r2SCAN meta-GGA run on polar orthorhombic (Pca21) HfO2 with Sc on 12.5% of the cation sites and compensating vacancies on 3.12% of the O sites, clamped to the polar phase's (001) plane at 0% biaxial strain, in its own lowest orientation, one quasi-random Hf28Sc4O62 cell (remark: not checked against measurements) finished: energy relative to the polar Pca21 film = 0.0 meV per formula unit
RPBE on r2SCAN+rVV10 geometries run on a shorted capacitor of monoclinic (P21/c) Hf0.5Zr0.5O2 (001) between Ta-ended TaN(111) electrodes, 8 cation planes thick, ordered alloy, clamped to the polar phase's lattice, twofold axis a along the polar phase's long axis, rock-salt TaN strained to fit the film, abrupt single-domain model (remark: not checked against measurements; an electrode reconstructed in the reference capacitor) finished: energy relative to the same capacitor with a polar film = -39 meV per formula unit, part of the energy relative to the polar capacitor that comes from the two interfaces and the field = 0.34 J/m²
r2SCAN ΔSCF on r2SCAN+rVV10 geometries run on clean a-Al2O3 slab, C atom (in CH3; bonded to 3 H, and to Al of the surface) of reacted InMe3 (split into C2H6In (on O) and CH3 (on Al)), surface coverage 0.90 nm⁻² (remark: its lab check passed, but had no case like this; one small patch, and a learned potential made the glass; other products may be lower) finished: core-level C 1s binding energy (from the vacuum level of the adsorbate-free surface, calibrated to one measured line) = 289.02 eV
HSE06 hybrid DFT run on Si dangling bond (backed by two Si and one Ge) with added H near the interface of nitrided SiO2 on Si0.75Ge0.25(110) strained to Si, 0.7 angstroms inside the Si0.75Ge0.25 from interface 1 (remark: one site in one model; a lower structure may be missing; this method missed its lab check) finished: binding energy (positive if bound) relative to a free H atom (charge 0 before and after) = 3.43 eV, binding energy (positive if bound) relative to a free H atom (Fermi level at the VBM of Si0.75Ge0.25) = 3.43 eV, binding energy (positive if bound) relative to a free H atom (Fermi level at mid-gap of Si0.75Ge0.25) = 3.43 eV, binding energy (positive if bound) relative to a free H atom (Fermi level at the CBM of Si0.75Ge0.25) = 3.21 eV
r2SCAN on HSE06 geometries run on monoclinic HfO2 (P21/c), Ca on Hf's site next to Nb on Hf's site, charge 0, spin 1/2, about C1 symmetry, nucleus: Hf with 7 O at 2.04 to 2.22 Å, 2.21 Å from the atom with the most spin (remark: this charge is never the stable one) finished: net spin on the atom (in its Voronoi cell) = -0.012 electrons
HSE06 on r2SCAN geometries run on interstitial Hf in amorphous Si3N4, net charge +1, Fermi energy at midgap, cell average over ground-state sites (remark: not checked against measurements; a learned potential made the glass; the guest binds to a flaw of the glass in some cells; charge or spin leaves the guest in some cells) finished: solution energy (against a free Hf atom) = -6.14 eV
TASK run on Si on N's site with added H near the interface of Si3N4 on the polar faces of GaN, distance from interface 1 3.9 Å, within GaN, (0001) Ga-face in contact with Si3N4 (remark: one site in one model; shallow levels aren't counted; includes a wider rearrangement of the stack; its depth differs with its charge) finished: stable charge with the Fermi level at the VBM of GaN = 4 e, stable charge with the Fermi level at the CBM of GaN = 0.00 e
PW6B95-D3(BJ)//ωB97X-D3(BJ) run on pre-reactive complex for the protonolysis reaction Hf(OH)F3 + H2O → Hf(OH)2F2 + HF in the gas phase, total electron spin 0 (remark: not checked against measurements) finished: enthalpy at 298 K relative to the separated reactants = -64.7 kJ/mol
TASK run on O vacancy with 2 Al substituting for 2 neighboring Hf near the a-HfO2/a-InGaZnO4 interface, 0.0 Å into the a-HfO2 from interface 1 (remark: one site in one model; a metastable level in HSE06; the glass itself may hold the carrier; the defect moves or rebonds away from this site; involves a charge at which the stack's own anions bond to each other; an unsure charge correction; the same calculation in HSE06 missed its lab check) finished: transition level above valence band of amorphous InGaZnO4 (+2/+1) = 0.44 eV
PBE0-D3(BJ)//ωB97X-D3(BJ) run on Sn(CH3)4 + AlCl3 → Sn(CH3)3Cl + Al(CH3)Cl2 (gas-phase ligand exchange) (remark: not checked against measurements; the saddle lies below the separated products) finished: activation enthalpy at 298 K (from separated reactants, singlet path) = -3.3 kJ/mol
r2SCAN meta-GGA run on anatase TiO2 (I41/amd) with Sn/(Sn+Ti) = 6.25% (1.8×10²¹ cm⁻³), periodic neutral impurities, r2SCAN lattice of the undoped host, spin-orbit coupling neglected (remark: the same calculation in HSE06 missed its lab check) finished: calculated change in the band gap on doping (between the host-like band edges) = 0.078 eV
ωB97M-V/SMD//B3LYP-D4 run on second transition state in the aqueous cleavage of the Si-N bond of SiCl(OH)2-NHSiH3 (a cluster model of nitride with leftover Cl) by water (helped by NH3), 3 further explicit waters, etchant at 1 mol/L, associative path; at this point: H transfer finished: Si-N Wiberg bond order (bond to the leaving group) = 0.52, intrinsic atomic orbital charge on the central Si = 1.69 e, intrinsic atomic orbital charge on the leaving N = -1.04 e
r2SCAN on r2SCAN+rVV10 geometries run on amorphous SiO2 with a surface OH density of 4.1 nm⁻², O atom (in C2H7O3Si; bonded to C and Si) of the adsorbed product of the step O-Si(OMe)3* + H2O → O-Si(OH)(OMe)2* + MeOH (earlier: Si(OMe)4 binds at O-H and loses OMe as MeOH), surface coverage 0.69 nm⁻² (remark: one small patch, and a learned potential made the glass; the surface is metastable, as it has a lower form; the product may have lower forms) finished: Bader charge of O (ground state) = -1.39 e, Bader charge of O (with the core hole, counting its charge) = -0.77 e, adsorbate's gain of Bader electrons with the core hole (which overstates the charge transfer) = 0.09
PBEsol ΔSCF on r2SCAN+rVV10 geometries run on bare (111)-oriented copper surface, O atom (in C10H14CuO4; bonded to C, and to Cu of the surface; one of 2 alike) of the adsorbed product of the step Cu(acac)2 → Cu(acac)* + acac*, surface coverage 1.14 nm⁻² (remark: not checked against measurements; the product may have lower forms) finished: core-level O 1s binding-energy shift (relative to O bonded to 2 H in gaseous H2O, after adding the adsorbate-free surface's work function) = -4.04 eV
HSE06 hybrid DFT run on rutile TiO2 (No. 136), Re at the Ti position (Re_Ti), charge 0, spin 3/2, about D2h symmetry finished: net spin on all the O atoms = 0.57 electrons, net spin on all the Re atoms = 2.15 electrons, net spin on all the Ti atoms = 0.29 electrons
r2SCAN+rVV10 run on clean (111) surface of Cu2O, O atom (in C5HF6O2; bonded to C, and to Cu of the surface; one of 2 alike) of reacted hexafluoroacetylacetone (enol) (split into C5HF6O2 (on Cu) and H (on O)), surface coverage 0.81 nm⁻² (remark: another termination may be more stable; the surface is metastable, as it has a lower form; includes a rearrangement of the slab; other products may be lower) finished: bond length O-C = 1.26 Å, bond length O-Cu (to the surface) = 1.89 Å, height above the adsorbate-free surface's top heavy atom = 1.1 Å
PBEsol on rescaled r2SCAN geometries run on Nb2N (P-31m), O trapped at a vacancy of N, the lowest of the inequivalent N sites, O next to 6 Nb, including the vacancy's formation, O taken from H2O with release of H2, removed N referred to the pure element (remark: not checked against measurements) finished: solution energy (without zero-point energy) = 2.09 eV, solution energy (with zero-point energy from r2SCAN) = 1.87 eV
r2SCAN on r2SCAN+rVV10 geometries run on silicon-rich hydrogenated amorphous silicon nitride (SiN:H) with 13% H (modelled as Si52N56H16), reaction Si-Si + NH3 → Si-NH2 + H-Si of one molecule with one Si-Si bond, lowest found in a search over such bonds (remark: barely checked against measurements; the glass is a bond-switching model; probably about 0.2 eV too low, to judge by coupled cluster on molecules; a higher saddle may lie on the way) finished: transition-state energy (relative to the free gas and the empty glass) = 0.72 eV
optB86b-vdW on r2SCAN geometries run on MoN (Pnma), Hf on Mo's site (remark: not checked against measurements; the perfect host can distort, which makes this less sure) finished: solution energy (against bulk Hf and bulk Mo) = -2.03 eV
r2SCAN meta-GGA run on monoclinic ZrO2 (P21/c), Te on O's site, charge +2, on the O site with 3 Zr at 2.05 to 2.16 Å finished: Bader charge of O (mean over 2 atoms 2.9 Å from the defect's centre) = -1.35 e, Bader charge of Zr (one atom 3.3 Å from the defect's centre) = 2.57 e, Bader charge of O (mean over 2 atoms 3.4 Å from the defect's centre) = -1.33 e, Bader charge of O (one atom 3.5 Å from the defect's centre) = -1.30 e, Bader charge of O (one atom 3.6 Å from the defect's centre) = -1.35 e, Bader charge of O (one atom 4.3 Å from the defect's centre) = -1.33 e
ωB97X-D3(BJ) run on reactant complex (RC) of the oxidative addition RuCl2(CO)2(g) + CH3CH2I(g) → Ru(C2H5)Cl2I(CO)2(g), total electron spin 0 finished: C-I distance (bond that the reaction breaks) = 2.13 Å, C-I Mayer bond order (bond that the reaction breaks) = 0.99, Ru-C distance (bond that the reaction forms) = 3.85 Å, Ru-C Mayer bond order (bond that the reaction forms) = 0.00, Ru-I distance (bond that the reaction forms) = 2.67 Å, Ru-I Mayer bond order (bond that the reaction forms) = 0.57
optB88-vdW//rev-vdW-DF2 run on elementary step CH3CH(CH3)OH* → CH3C(CH3)OH* + H* on CH2CHCH2-covered Rh(111) with 3.0 preadsorbed CH2CHCH2 per nm², A = 1.01 nm² (remark: the same calculation in rev-vdW-DF2 missed its lab check on clean surfaces' barriers; it binds differently on the clean surface) finished: energy of the transition state less that on the clean surface, both relative to the gas = 0.41 eV
RPBE run on interfacial Ta in the Ir(111)/Si3N4(0001) coincidence interface (beta polymorph of Si3N4), A = 1.60 nm² per solute, coincidence lattice of 25:3 surface meshes, azimuthal rotation 30°, Si3N4 strained by 3.2% and 3.2% (remark: the same calculation in r2SCAN missed its lab check; an idealized interface, with no sites tried inside the Si3N4; the fracture surfaces are metastable) finished: Rice-Wang change in the work of separation per solute atom (negative if embrittling) (solute on the Ir fracture surface) = 0.40 eV
HSE06 hybrid DFT run on interstitial H near the interface of pseudomorphic Ge on Si(001), 0.0 Å into the Si from interface 1, bonded to 1 Ge + 1 Si at charge +1, bonded to 1 Si at charge -1 (remark: one site in one model) finished: net spin moment (charge state 0) = 1 μB, length of the H atom's shortest bond, to Si (charge state 0) = 1.594 Å, intrinsic atomic orbital (IAO) charge of the H atom (charge state 0) = -0.10 e, largest Hirshfeld spin of one atom, on Ge (charge state 0) = 0.16 μB